Simulation summary

Task: estimate the r²SCAN+rVV10 result for Tl$_{\mathrm{Sn}}^{0}$ in TlSnCl$_{3}$ (R$\bar{3}$) (30-atom cell, chemical potentials of the pure elements).
Answer: formation energy 0.54 eV

Q: What does OFR2 give for Sc$_{\mathrm{Pt}}^{0}$ (site 2 of 2) in Sc$_{5}$Pt$_{4}$Ga (P4/mmm) (40-atom cell, chemical potentials of the pure elements) (remark: doubtful: it includes the strain energy of another functional's geometry)?
A: The formation energy is 2.44 eV.